Calculated properties

Neutral V_S in Se2S in P2_1, monoclinic (48-atom simulation cell, S-rich chemical potentials) was studied in r2SCAN+D3(BJ), where its ΔE_f equals 1.23 eV.

Cu substituting for Pt in HfPtNi4 in F-43m (1 in 4) was studied in HISS, where its density of states within about 0.4 eV of the Fermi energy equals 0.470 states/eV per atom.

Within r2SCAN, Cs2CaZn2S4 in C2/m is found to have an isotropic shear modulus μ (Hill approximation) of 19.69 GPa, a modulus of elasticity (Hill average) of 49.09 GPa, a Poisson's ratio (Voigt–Reuss–Hill average) of 0.246, a v_L (polycrystal) of 3.872 km s⁻¹, a polycrystalline transverse sound velocity of 2.246 km s⁻¹ and a Debye temperature from elastic constants of 248.3 K.

Cu4Pd2AuSn in Amm2, orthorhombic was studied in PBEsol, where its density of states within about 0.4 eV of the Fermi energy equals 0.342 states/eV per atom and its mixing energy relative to Cu6AuSn and Pd6AuSn in the P-6m2 structure equals -70.74 meV per atom.